Computed values

gaseous HNEtMe (name: ethylmethylamine) was studied in CCSD(T)//ωB97X-D3(BJ), where its vertical ionization energy equals 8.88 eV and its IP_ad equals 8.16 eV.
the gas-phase silylation NbI5 + SiH4 → Nb(SiH3)I4 + HI was studied in transition-state theory with Eckart tunneling on PW6B95-D3(BJ)//ωB97X-D3(BJ) (remark: not checked against measurements), where its log10 of the high-pressure-limit rate constant (cm³ molecule⁻¹ s⁻¹) at 100 °C equals -25.8, its log10 of the high-pressure-limit rate constant (cm³ molecule⁻¹ s⁻¹) at 200 °C equals -23.2, its log10 of the high-pressure-limit rate constant (cm³ molecule⁻¹ s⁻¹) at 300 °C equals -21.4 and its log10 of the high-pressure-limit rate constant (cm³ molecule⁻¹ s⁻¹) at 400 °C equals -20.2.
Within GGA-PBEsol, vacancy-assisted diffusion of substitutional Nb on Ti sites in C54 titanium disilicide (path: the lowest for long-range travel) (remark: a rival form or path lies close; not checked against measurements) is found to have an energy barrier to migration with the cell volume changed hydrostatically by -1.5% of 4.910 eV, an energy barrier to migration with the cell volume changed hydrostatically by +1.5% of 4.663 eV, a hopping barrier for (001) biaxial strain of -2% of 4.960 eV, a hopping barrier for (001) biaxial strain of +2% of 4.498 eV, a hopping barrier at ε = -1% under uniaxial stress σ ∥ [100] of 4.805 eV and a hopping barrier at ε = +1% under uniaxial stress σ ∥ [100] of 4.753 eV.
a two-atom system of uncharged O and Rb in free space (lowest electronic state found, relative to the separate atoms) was studied in scalar-relativistic CCSD(T) (remark: not checked against measurements), where its interatomic potential at 0.15 Å equals 9845.4 eV, its interatomic potential at 0.2 Å equals 5727.9 eV, its interatomic potential at 0.25 Å equals 3692.1 eV, its interatomic potential at 0.3 Å equals 2443.0 eV, its interatomic potential at 0.35 Å equals 1665.8 eV and its interatomic potential at 0.4 Å equals 1171.7 eV.
A Ga-for-Hf substitution (GaHf) in ordered Hf0.5Zr0.5O2 (Pc) (net spin 0 μB at charge -1 and 1 μB at charge -2) was studied in r2SCAN + one-dimensional multiphonon theory with HSE06 coupling (remark: one charge is never the lowest (negative U); one charge would lose its carrier to a band; from an extrapolated curve; such values missed their lab check badly, and real capture can be far faster), where its direct non-radiative multiphonon capture cross-section for electrons at 300 K, defect initially in charge state -1 equals 9.2e-23 cm².
Within HSE, an O antisite on the N site next to a F-for-O substitution (ON–FO) in disilicon dinitride oxide (Si2N2O) (Cmc21) (in its lowest form at each charge) (remark: the pair may not be bound; not checked against measurements) is found to have a lowest of the three principal elastic dipole components, charge +2, Fermi level pinned to the VBM (positive = lattice dilation) of -9.4 eV, a second-largest principal value of the elastic dipole tensor Pij at q = +2 with the Fermi level at the valence band edge (positive sign for expansion) of -4.6 eV and a maximum principal elastic dipole, charge +2, EF − E_VBM = 0 (positive for expansion) of -1.1 eV.
Within rev-vdW-DF2, the reaction N2* → 2 N* on Si-terminated tetragonal MoSi2(112) (remark: this method missed its lab check; the surface itself rearranges) is found to have an Ea from the adsorbed reactant of 1.03 eV and a transition-state energy referenced to the vapor-phase reactant of 0.91 eV.
Within ωB97M-V/SMD//B3LYP-D4, the second intermediate in the aqueous cleavage of the Si-O bond of Si(OH)3-OAs(OH)2 (a cluster model of arsenic-doped oxide) by water (3 further explicit waters, in pure water, associative path; at this point: adduct) is found to have a Si-O WBO (bond to leaving group) of 0.55, an IAO charge on the central Si atom of 1.84 e and a net atomic charge of the leaving O from IAO population analysis of -0.96 e.
Within RPBE//r2SCAN+rVV10, the reaction WF6 → WF5* + F* (dissociative adsorption) on Mo(110) with a half-monolayer (2×1) array of O adatoms in 3-fold hollow positions (1.12 nm² cell) (remark: not checked against measurements) is found to have a pre-reaction adsorption energy, negative when bound of 0.94 eV and an E_rxn at the most stable site found (product vs. separated reactants) of 0.68 eV.
Within PBEsol on HSE06 geometries, a Cu-for-Ti substitution (CuTi) in tetragonal strontium titanium trioxide (charge -2, spin 1/2, about C1 symmetry, nucleus: O with 1 Ti at 1.82 Å, 1 Cu at 2.06 Å and 4 Sr at 2.56 to 2.91 Å, 2.06 Å from the atom with the most spin) (remark: some of the distortion may be the host's own) is found to have an isotropic hyperfine parameter a for ¹⁷O of -21.5 MHz, an A_dip(¹⁷O) (A∥ = A_iso + 2A_dip) of -7.80 MHz, a CQ(¹⁷O) of -1.46 MHz and a N↑ − N↓ in the atom's Voronoi cell of 0.045 electrons.
monoclinic (P21/c) ZrO2 with Sr on 3.12% of the cation sites and W on 3.12% of the cation sites (stress-free, one quasi-random Zr30SrWO64 cell) was studied in LDA, where its εr^S (static, mean) equals 20.2, its ε_min^S (static, smallest principal value) equals 16.4, its intermediate principal component of the static permittivity tensor (clamped) equals 21.2 and its largest principal static relative permittivity ε^S equals 23.1.
Within PBE0-D3(BJ)//ωB97X-D3(BJ), the appearance of Cl⁺ from gaseous ZnCl(O2CH) under electron impact (co-products: Zn(O2CH) + 2 e⁻) (remark: not checked against measurements) is found to have a thermodynamic threshold energy at 0 K of 17.30 eV.